Computed values

* Zr2ScN (P63/mmc): optB88-vdW (remark: doubtful: it includes the strain energy of another functional's geometry) formation energy from the elements -1.06 eV/atom
* Ta3CoNi2Si3 (P3m1): DFT-PBEsol formation energy from the elements -0.17 eV/atom
* In2CuSnNi2 (P3m1): MACE-MPA-0 (machine-learned potential) formation energy from the elements 0.06 eV/atom
* Al2YLa (P4/mmm): hybrid DFT (HSE06) (remark: doubtful: it includes the strain energy of another functional's geometry) formation energy from the elements -0.48 eV/atom
* AlNiMnNb (F-43m): r²SCAN+rVV10 formation energy from the elements -0.24 eV/atom
* Ga2CdZnSc4 (P4/mmm): DFT (r2SCAN) formation energy from the elements -0.53 eV/atom
* PbO (P63mc): hybrid DFT (HSE06) (remark: doubtful: it includes the strain energy of another functional's geometry) formation energy from the elements -0.84 eV/atom; vs observed: PbO (litharge (red), P4/nmm): formation enthalpy -219 kJ/mol (298.15 K)
* NbZrBa2O6 (P4/mmm): DFT (r2SCAN) formation energy from the elements -3.39 eV/atom
* RuTeSe (P2/m): DFT-PBEsol formation energy from the elements -0.35 eV/atom
* Ga2NiRu3 (P-3m1): DFT (r2SCAN) formation energy from the elements -0.15 eV/atom
* MnVSe3 (P21/m): hybrid DFT (HSE06) (remark: doubtful: it includes the strain energy of another functional's geometry) formation energy from the elements -0.85 eV/atom
* Ti3HfC3Si (R3m): mBEEF (remark: doubtful: it includes the strain energy of another functional's geometry) formation energy from the elements -0.87 eV/atom
* SnInCuTe4 (Imma): DFT (r2SCAN) formation energy from the elements -0.22 eV/atom
* Al5Ir4 (P-1): hybrid DFT (HSE06) formation energy from the elements -0.78 eV/atom
* Sn2Cd2MgO5 (Cm): DFT (r2SCAN) (remark: doubtful: it includes the strain energy of another functional's geometry) formation energy from the elements -1.52 eV/atom
* MnCo2Mg3 (P4/mmm): DFT (r2SCAN) formation energy from the elements 0.22 eV/atom
* Sc5Sb4S (I4/mmm): DFT-PBEsol formation energy from the elements -1.15 eV/atom
* Sn2Cu2U (P4/nmm): DFT-PBEsol formation energy from the elements 0.05 eV/atom
* PtSe2 (R-3m): RPA@r²SCAN formation energy from the elements -0.40 eV/atom
* AgNCO (P21/m): DFT (LDA) (remark: doubtful: it includes the strain energy of another functional's geometry) formation energy from the elements -0.31 eV/atom; vs observed: formation enthalpy -88.3 kJ/mol (298.15 K)
* Fe2LaSrO5 (P4/mmm): DFT-PBEsol formation energy from the elements -2.25 eV/atom
* HgCdBeSe3 (P3m1): DFT (LDA) formation energy from the elements -0.42 eV/atom
* Ni5PtCoMn3 (Pm): BEEF-vdW (remark: doubtful: it includes the strain energy of another functional's geometry) formation energy from the elements -0.02 eV/atom
* MnFePt6Ni (Fmm2): PET-OMat-S (machine-learned potential) formation energy from the elements -0.24 eV/atom